DFT results

gaseous nBuNH2, name: butylamine; PBE0-D3(BJ)//ωB97X-D3(BJ); vertical ionisation energy (VIE): 9.05 eV; AIE: 8.35 eV
gaseous SiH3(OtBu), name: (tert-butoxy)silane; binary-encounter-Bethe (BEB) theory on Hartree-Fock orbitals with an ωB97M-V threshold (remark: not checked against measurements); total electron ionization (EI) cross-section maximum: 15.6 Å²; electron energy at which the ionization cross section peaks: 77 eV
amorphous SiO2 with 4.1 OH per nm², carrying the product of O-H* + Mo(NtBu)2(NMe2)2 → O-Mo(NtBu)2(NMe2)* + HNMe2, reaction Mo(NtBu)2(NMe2)* + H2 → MoH(NtBu)(NHtBu)(NMe2)*, 1.45 nm² cell, gas at 10 Pa; transition-state theory on r2SCAN+rVV10 (remark: not checked against measurements; one patch of a glass that a learned potential made; the slab has a lower form; with estimated vibrations); log10 of the attempt frequency for reaction from the adsorbed state in s⁻¹ at 250 °C: 10.2; common logarithm of the forward reaction rate coefficient (per second, from the adsorbed state) at 250 °C: -3.3
fluorine adatom on the (111) surface of copper; detailed balance with unit sticking on rev-vdW-DF2 (remark: this method missed its lab check on binding energies); log10 k_des (s⁻¹) at 200 °C: -28.4; log10 k_des (s⁻¹) at 300 °C: -20.9; log10 k_des (s⁻¹) at 400 °C: -15.7
N(CH3)2 on the (111) surface of iridium; rev-vdW-DF2; shortest interfacial N–Ir bond, adsorbate N to surface Ir: 2.14 Å; d_max(C-H) within the adsorbate: 1.11 Å; d_max(C-N) within the adsorbate: 1.48 Å
InGaZnO4 in the amorphous state, O atom (neighbours Zn at 1.92 Å (which has 4 O), In at 2.08 Å (5 O), In at 2.08 Å (5 O); 3.91 Å from the defect) at an O vacancy (charge 0; the missing O was bonded to 2 In and 2 Zn; nearest metals In at 1.4 Å, Zn at 1.8 Å, In at 2.4 Å, Zn at 2.8 Å and In at 3.8 Å); LAK with a full core hole on r2SCAN geometries (remark: such values missed their lab check; a learned potential made the glass); E_onset(with defect) − E_onset(without defect) for the same atom's O K-edge absorption: -0.63 eV; O K-edge absorption centroid shift relative to the same atom without the defect: -0.29 eV
clean strained Si(001)-(2×1), ε∥ = +3.0%, reaction GeH4(g) → GeH3* + H* (dissociative adsorption) at the two atoms of one dimer (bare Si and bare Si), 2.51 nm² surface cell; r2SCAN+rVV10 (remark: not checked against measurements); E_ads of the unreacted molecule (negative = bound): -0.47 eV; reaction energy from separated reactants to product: -2.43 eV
gas-phase dissociative ionization e⁻ + TaEtCl2 → TaEtCl⁺ (rearranged) + Cl + 2 e⁻; ωB97M-V//ωB97X-D3(BJ) (remark: not checked against measurements; a ground state's spin is unsure); 0 K thermochemical limit for the reaction: 11.69 eV
the reaction SiFI3* → SiFI2* + I* on Si-terminated TaSi2(10-12); harmonic transition-state theory on r2SCAN+rVV10//rev-vdW-DF2 (remark: the same calculation in rev-vdW-DF2 missed its lab check on barriers; the surface itself rearranges); log10(k_rev/s⁻¹) at 300 °C, per site at unit coverages: -3.7
a free-standing (010) film of 6 cation layers cut from monoclinic (P21/c) ZrO2, with 3 H2O taken up on each face per 27 Å² cell; r2SCAN+rVV10 (remark: the same calculation in HSE06 missed its lab check; some molecules are loosely bound and turn easily; sensitive to the arrangement of H; the k-mesh can miss a band edge); bulk-referenced ionization potential (average of the two surfaces): 5.78 eV
Hf2Si2O5N2 in the amorphous state, reaction Si-N + NH3 → Si-NH2 + H-N of one molecule with one Si-N bond, at one Si–N bond (1.78 Å) chosen for its low-lying transition state, where the attacked Si has 2 O and 2 N neighbors and the leaving N has 1 Si and 3 Hf, at 98°, 112° and 136° to the bond; transition-state theory on r2SCAN+rVV10 (remark: not checked against measurements; a learned potential made the glass; other bonds change too; the search is unsure in glasses with a metal; the highest of 2 saddles; rough, as the saddle's unstable mode wasn't resolved; a higher saddle may lie on the way; no tunnelling or back reaction); common logarithm of the rate per bond in s⁻¹ at sorption equilibrium with 1 bar of gas at 400 °C: 4.8; common logarithm of the rate per bond in s⁻¹ at sorption equilibrium with 1 bar of gas at 900 °C: 4.7
LaRuSi3 (I4mm), r2SCAN-optimized geometry; PBEsol; ρ₀λ product along a (constant mean free path approximation): 20.8 ×10⁻¹⁶ Ω m²; product of bulk resistivity and electron mean free path for current along c, with constant mean free path: 12.4 ×10⁻¹⁶ Ω m²; resistivity times electron mean free path (same λ for all states, from the directional mean of the conductivity): 16.9 ×10⁻¹⁶ Ω m²
perovskite-structured BaZrO3, (111) layer biaxially strained by -2%, P-1 space group, pseudocubic axes a, b, c sorted from shortest to longest; PBEsol (remark: not checked against measurements); a: 4.135 Å; unit-cell edge length b: 4.147 Å; c: 4.152 Å; V per formula unit: 71.15 Å³; average M–X–M angle between connected octahedra: 169.4 degrees; largest cell-angle deviation Δθ_max from 90°: 1.5 degrees
RuCp2 adsorbed on fluorinated wurtzite ZnO(10-10), with 11.9 F per nm², associative (non-dissociative) adsorption at 0.75 nm⁻²; RPBE-D3//r2SCAN+rVV10 (remark: not checked against measurements; the surface is metastable, as it has a lower form; a bond of the surface opens); adsorption energy, negative when adsorption is favourable: -1.22 eV
non-crystalline Ga-Zn oxide of metal composition Ga:Zn = 5:1, Zn atom (bonded to 4 O; 3.53 Å from the defect) at an O vacancy holding one H (charge -1; as H on metal; the missing O was bonded to 3 Ga; nearest metals Ga at 1.3 Å, Ga at 2.0 Å, Ga at 2.4 Å, Ga at 3.0 Å and Ga at 3.5 Å); LAK on r2SCAN geometries (remark: such values missed their lab check; a learned potential made the glass; metals trap two of the electrons, and in HSE06 such forms are almost never as stable as charge +1); ⁶⁷Zn quadrupole coupling C_Q (eQV_zz/h): 22.1 MHz
Ni(C2H5)Cl* fragmentation step giving NiCl* + C2H5* on a NiAl(110) slab with an Al/Ni mixed termination; RPBE//rev-vdW-DF2 (remark: this method puts whole depositions too far uphill); reaction energy with each species adsorbed separately: 0.42 eV
V_N–O_B pair in isolated 1L h-BN; r2SCAN+rVV10; stable defect charge q (EF = midgap): 0.00 e
gas-phase dissociative electron attachment e⁻ + AuMe(PMe3) → Au(PMe3) + CH3⁻; ωB97M-V//ωB97X-D3(BJ) (remark: not checked against measurements); 0 K thermochemical limit for the reaction: 3.23 eV
amorphous HfO2 with 6.7 OH per nm², MoO2Cl2 adsorbed on a full inhibitor layer of butanethiol (bound by BuSH + OH* → C4H9S* + H2O; 3.3 per nm²), less one molecule per cell,, 1.19 nm² cell; transition-state theory on ωB97M-V//r2SCAN+rVV10 (remark: not checked against measurements; one patch of a glass that a learned potential made; with estimated vibrations); Ea(molecular desorption, 400 °C) in the Arrhenius rate law: 1.24 eV; log10 of the rate constant for non-dissociative desorption in s⁻¹ at 250 °C: 6.3; log10 of the rate constant for non-dissociative desorption in s⁻¹ at 400 °C: 9.0; log10 of the rate constant for non-dissociative desorption in s⁻¹ at 550 °C: 10.6
3-atom W cluster on the Mo(110) surface, lowest-energy structure found, unreacted with the surface; r2SCAN+rVV10 (remark: this method missed its lab check); average adatom–adatom binding energy per atom of the cluster, isolated-adatom reference (positive = attractive): 0.37 eV; energy to remove one atom from the cluster as an isolated adatom: 0.62 eV; E_form per atom (vs. bulk metal): 1.48 eV; average energy per atom needed to remove all atoms of the cluster from the surface to vacuum as free atoms: 6.87 eV
Sn_3 supported on bare W2N(001) with the tetragonal β-Mo2N structure, adsorption only, no surface reaction; RPBE (remark: the same calculation in r2SCAN+rVV10 missed its lab check; the program warned about an electronic state; the surface is metastable, as it has a lower form); energy of the heaped or upright form less the flat-lying form: 4.78 eV
organosilicate glass (SiCOH) with one methyl group to each Si (modelled as Si22C22O33H66), one CH4 molecule, at one cell's bottleneck, centred 1.88 Å from the nearest atom of the undisturbed glass, closest contact H to H 2.06 Å, at the transition state; r2SCAN+rVV10 (remark: the glass is a bond-switching model; what the saddle joins is unconfirmed; the top is approximate, as no saddle converged); 7th highest harmonic eigenfrequency of the guest with the glass immobilised: 1330 cm⁻¹; 8th highest harmonic eigenfrequency of the guest with the glass immobilised: 1320 cm⁻¹; 9th highest harmonic eigenfrequency of the guest with the glass immobilised: 1310 cm⁻¹; 10th highest harmonic eigenfrequency of the guest with the glass immobilised: 300 cm⁻¹; 11th highest harmonic eigenfrequency of the guest with the glass immobilised: 240 cm⁻¹; 12th highest harmonic eigenfrequency of the guest with the glass immobilised: 220 cm⁻¹
3-layer stack of InSe in AbbA BccB CbbC stacking, stacking notation starts at the bottom, capitals mark anions; LDA (remark: not checked against measurements); VBM relative to the vacuum level above: -5.651 eV; conduction band edge Ec relative to the vacuum level on the upper side: -4.824 eV
Cu native-oxide surrogate, Cu2O(100) with 5.6 bridging OH per square nanometer, MoCl5 adsorbed on a full inhibitor layer of (dimethylamino)trimethylsilane (bound by SiMe3(NMe2) + H* → SiC3H9* + C2H7N; 2.8 per nm²), 1.43 nm² supercell; transition-state theory on optB88-vdW//r2SCAN+rVV10 (remark: not checked against measurements; its electronic state is in doubt; the adsorbed precursor is ionized, so this holds only at about one per cell; with estimated vibrations); Ea(molecular desorption, 400 °C) in the Arrhenius rate law: 0.84 eV; log10 of the rate constant for non-dissociative desorption in s⁻¹ at 250 °C: 8.2; log10 of the rate constant for non-dissociative desorption in s⁻¹ at 400 °C: 10.1; log10 of the rate constant for non-dissociative desorption in s⁻¹ at 550 °C: 11.2
Al_ad on Al-terminated Ru2Al3(101) (Os2Al3 type), unreconstructed surface, lowest-energy termination; PBEsol (remark: the same calculation in r2SCAN missed its lab check on pure metals' adatoms; a lower path may exist; this ideal face wouldn't be stable in equilibrium; uses lower magnetic states in which it wasn't relaxed); migration barrier across [010]: 2.58 eV
non-crystalline Ga-Zn oxide of metal composition Ga:Zn = 2:1, Ga atom (bonded to 4 O at 1.83 to 1.90 Å) (the 2nd highest in coupling of 3 such), quenched structure 1, no defects; LAK on r2SCAN geometries (remark: such values missed their lab check; a learned potential made the glass; the sign means little, as η is near 1); gallium-71 quadrupolar coupling C_Q: -10.7 MHz
F_O defect in a-In-Ga-Zn-O with a cation ratio of In:Ga:Zn = 10:1:1, on a threefold O site with In neighbors at 2.07, 2.10 and 2.16 Å in the pristine host, Fermi energy at the conduction band edge, with respect to ½F2 and ½O2; r2SCAN (remark: a learned potential made the glass; not checked against measurements; one site in one model; the ion has left its site, so it's more like an interstitial near a neutral vacancy; in a larger cell the conduction band may take its electrons); E_f (q = -1): 0.84 eV
hydrogenated amorphous silicon carbide (a-SiC:H, 42 at.% H, Si40C44H60 cell), reaction Si-H + H2O → Si-OH + H2 of one molecule with one Si-H bond, one representative site, reacting bond 1.48 Å, attacked Si coordinated by H (1.48 Å) and 3 C (1.92, 1.93, 2.03 Å), leaving H by 1 Si; r2SCAN+rVV10 (remark: the glass is a bond-switching model); ΔE_ZPE (free gas + empty glass → pre-reactive complex): 0.08 eV; zero-point energy (ZPE) contribution to the transition state energy, referenced to the isolated molecule and the empty glass: -0.03 eV; ZPE-corrected minus uncorrected reaction energy (relative to the free gas and the empty glass, by-product released to the gas phase): -0.15 eV
reaction Ru(C2H5)Cp(CO)2* → Ru(cyclo[CCHCHCHCH])(C2H5)(CO)2* + H* on Ru(0001) precovered with 5.0 C2H5 per nm², surface cell area 1.59 nm²; r2SCAN+rVV10//rev-vdW-DF2 (remark: the same calculation in rev-vdW-DF2 missed its lab check on clean surfaces' barriers; the layer rearranges into a higher form than its reference, and a lower one may exist; the search may have missed a lower arrangement of the layer); intrinsic activation energy of the surface step, from the adsorbed reactant: 0.44 eV; transition-state energy relative to the gas-phase reactant: -1.17 eV
(0001)-oriented β-Si3N4 covered by NH2 and NH species at respective areal densities of 6.0 and 6.0 per nm², etch step (*N)2(*NH)Si(OCH3) + HF(g) → (*N)2(*NH)SiF + CH3OH(g) (HF replacing OCH3), 1.50 nm² surface cell; HSE06-D3(BJ)//r2SCAN+rVV10; vacuum-referenced energy of the slab's lowest unoccupied state after reaction and desorption of any volatile product: -0.74 eV
gaseous NbBr2; r2SCAN-D4//PBE0-D3(BJ); EBS(MS = 1/2) − E(S = 3/2): 48.9 kJ mol⁻¹
reaction H2* → 2 H* on N-terminated ε-TaN(10-11); harmonic transition-state theory on RPBE//rev-vdW-DF2 (remark: it probably has a faster way to split; no saddle, as the path falls straight to the products; a reactant or product has no intact minimum); log10(k_rev/s⁻¹) at 300 °C, per site at unit coverages: 3.0